Calculated properties

PBEsol predicts that TiSiO4 (space group Cmmm) has a ρ of 4.249 g/cm³, an average distance from each atom to its closest neighbor of 1.826 Å, a lattice parameter a of 6.239 Å, a unit-cell edge length b of 6.294 Å, a c of 2.785 Å and a Ti-site bond length averaged over the 6 nearest neighbours of 1.939 Å. r2SCAN gives hexagonal Ba<sub>5</sub>Ga<sub>5</sub>Si (space group P-6m2) a ρ of 5.330 g/cm³, an average distance from each atom to its closest neighbor of 3.096 Å, a lattice parameter a of 5.992 Å, a c of 10.65 Å and a Si-site bond length averaged over the 5 nearest neighbours of 3.461 Å. HSE06 predicts that orthorhombic BeHg<sub>2</sub>SeTe<sub>2</sub> (space group Imm2) has a ρ of 7.274 g/cm³, an average distance from each atom to its closest neighbor of 2.500 Å, a lattice parameter a of 4.245 Å, a unit-cell edge length b of 12.98 Å, a c of 6.166 Å and a Hg-site bond length averaged over the 4 nearest neighbours of 2.779 Å. PBEsol gives hexagonal Mg<sub>2</sub>Ga (space group P-62c) (at 2 GPa) a ρ of 3.460 g/cm³, an average distance from each atom to its closest neighbor of 2.788 Å, a maximum distance from Ga to its first-shell neighbors of 2.960 Å and a change in cell volume of -3.759 %. As measured, Mg2Ga (P-62c) at ambient pressure has a density of 3.25 g/cm³ (single crystal, X-ray density). r2SCAN predicts that MoWB4 (space group R-3m) (R-3m order with 0% unlike pairs) has a ρ of 9.776 g/cm³, an average distance from each atom to its closest neighbor of 1.936 Å, a lattice parameter a of 3.013 Å and a c of 41.87 Å. PBEsol predicts that monoclinic AuHgF<sub>5</sub> (space group C2/m) has a ρ of 6.927 g/cm³ and a lattice parameter a of 10.46 Å. r2SCAN predicts that cubic K<sub>2</sub>ZrTaO<sub>6</sub> (space group Fm-3m) (+0.75% biaxial strain in the (001) plane) has a ρ of 5.364 g/cm³, an average distance from each atom to its closest neighbor of 2.184 Å, a shortest O nearest-neighbour distance of 1.984 Å, a maximum distance from O to its first-shell neighbors of 2.118 Å and a lattice strain perpendicular to the (001) planes of -0.280 %. r2SCAN predicts that orthorhombic MnSn<sub>2</sub>TaO<sub>8</sub> (space group Cmm2) has a ρ of 7.114 g/cm³ and an average distance from each atom to its closest neighbor of 1.979 Å.